Compound & Space group & Functional & Average of the 4 shortest interatomic distances from the Mg site [angstrom] \\
\hline
MgSnO$_{2}$ & #11 & rev-vdW-DF2 & 2.007 \\
Mg$_{6}$SSe$_{5}$ & #8 & PBE & 2.573 \\